Crystal, System, Method, Remark, ⟨d⟩ of the stretching bonds [angstrom]
amorphous SiO2 surface model (OH coverage = 4.1 nm⁻²), "band of the antisymmetric Si-Cl stretch of Cl bonded to Si (one mode per cell) at the reacting site after the step O-H* + Si(nPr)Cl3 → O-Si(nPr)Cl2* + HCl, 1.5 nm² surface cell", rev-vdW-DF2, "one small patch, and a learned potential made the glass; the product may have lower forms", 2.071